DFT results

| Crystal | Symmetry | Case | Method | Remark | Result |
|---|---|---|---|---|---|
| CdMgTeSe | Cm | 2 + 2 superlattice | hybrid DFT (HSE06) | - | near-Fermi-level density of states (DOS, window half-width ≈ 0.4 eV) 0.045 states/eV per atom |
| Ag2AuPt | R-3m | 1 + 1 superlattice | vdW-DF3-opt1 | - | formation energy per atom -0.05 eV/atom |
| SnGaPu | P6/mmm | 1 + 1 superlattice | PET-OMat-S (machine-learned potential) | - | V/N 23.6 Å³/atom |
| Nb2NaKO6 | P4/mmm | 1 + 1 superlattice | hybrid DFT (HSE06) | - | theoretical Eg 2.92 eV |
| rhombohedral perovskite CsGeI3 | - | - | DFT (PBEsol) | - | formation energy per atom -1.04 eV/atom |
| SmLiTe2 | R-3m | - | SevenNet-l3i5 (machine-learned potential) | - | V/N 29.6 Å³/atom |
| MnS2 | P-3m1 | - | r2SCAN+rVV10 | - | magnetic moment 1.00 μB/atom |
| orthorhombic SnTi3 | - | - | DFT (PBEsol) | - | V/N 17.3 Å³/atom |
| CoTi | Pm-3m | - | mTASK | - | magnetic moment 0.42 μB/atom |
| ZnHg3SeSTe2 | P3m1 | 1 + 1 superlattice | MACE-MPA-0+D3(BJ) (machine-learned potential) | - | bulk modulus 46 GPa |
| AuRbC2 | P4/mmm | - | DFT (r2SCAN) | doubtful: two programs disagree under PBEsol | reflectivity R(λ = 589 nm) 16.46 %; refractive index at 589 nm 2.365; k (589 nm) 0.001 |
| InAg2Ba2 | Immm | - | DFT (r2SCAN) | - | V/N 31.6 Å³/atom |
| SbP5 | Cm | - | DFT (PBEsol) | - | lattice constant a 12.21 Å; unit-cell parameter b 3.573 Å; c 5.502 Å; density 4.058 g/cc; ⟨dNN⟩ 2.316 Å; lattice parameter β (conventional cell) 109.4 degrees |
| orthorhombic Cu2GeSe3 | Imm2 | - | DFT (r2SCAN) | - | near-Fermi-level density of states (DOS, window half-width ≈ 0.4 eV) 0.172 states/eV per atom |
| Ni2HfSi2 | I4/mmm | - | DFT (LDA) | - | theoretical Eg 0.00 eV |
| Zr6CdIn | F4132 | 2 + 2 superlattice | PET-OMAD-S (machine-learned potential) | - | Hill-averaged shear modulus GH 37.83 GPa; E_Hill 100.4 GPa; ν_VRH 0.327; longitudinal sound velocity vl (polycrystalline) 4.431 km/s; aggregate shear-wave velocity VS 2.247 km/s; elastic-constant Debye temperature TD 269.8 K |